Calculated properties

We ran r²SCAN ΔSCF on r²SCAN+rVV10 geometries on an N atom (bonded to 2 C and Hf) of intact adsorbed Hf(NEtMe)4 on bare TiN(100) (coverage 0.56 per nm²) (remark: not checked against measurements) and found that its initial-state part of the N 1s shift (relative to N bonded to 2 C and Hf in gaseous Hf(NEtMe)4, after adding the adsorbate-free surface's work function) is 0.10 eV.
When an N atom (in C16H41HfN4, which has no bond to the surface; bonded to H, 2 C and Hf) of reacted Hf(NEt2)4 (turned into C16H41HfN4 (with H from the slab, with no bond to the surface)) on Ru(0001), with a full layer of H in fcc hollows (coverage 0.63 per nm²) is calculated with r²SCAN ΔSCF on r²SCAN+rVV10 geometries (remark: not checked against measurements; other products may be lower), the initial-state part of the N 1s shift (relative to N bonded to 2 C and Hf in gaseous Hf(NEt2)4, after adding the adsorbate-free surface's work function) is 4.22 eV.
When an N atom (bonded to 3 C and Al) of intact adsorbed AlH3(NMe3) on clean Cu(111) (coverage 1.14 per nm²) is calculated with r²SCAN ΔSCF on r²SCAN+rVV10 geometries (remark: not checked against measurements; at best metastable, as a reacted form is lower), the initial-state part of the N 1s shift (relative to N bonded to 3 C and Al in gaseous AlH3(NMe3), after adding the adsorbate-free surface's work function) is 1.44 eV.
We ran r²SCAN ΔSCF on r²SCAN+rVV10 geometries on an N atom (in C7H12NOZr; bonded to 2 C and Zr; accepting an H bond from O) of the adsorbed product of the step O-Zr(C5H5)(NMe2)2* + H2O → O-Zr(C5H5)(NMe2)(OH)* + HNMe2 (earlier: ZrCp(NMe2)3 binds at O-H and loses NMe2 as HNMe2) on hydroxylated hexagonal La2O3(0001), with 10.0 OH per nm² (coverage 0.83 per nm²) (remark: not checked against measurements; one of several forms of this termination; the surface is metastable, as it has a lower form; the product may have lower forms) and found that its initial-state part of the N 1s shift (relative to N bonded to 2 C and Zr in gaseous ZrCp(NMe2)3, a mean over 3 such atoms) is -1.18 eV.
When an N atom (in C2CoNO3; bonded to O and Co) of the adsorbed product of the step Co(CO)3(NO) → Co(CO)2(NO)* + CO on β-Si3N4(0001) with 6.0 NH2 and 6.0 NH per nm² (coverage 0.67 per nm²) is calculated with r²SCAN ΔSCF on r²SCAN+rVV10 geometries (remark: not checked against measurements; the product may have lower forms), the ΔE_B^IS(N 1s) with respect to N bound to O and Co in gaseous Co(CO)₃(NO) is -2.17 eV.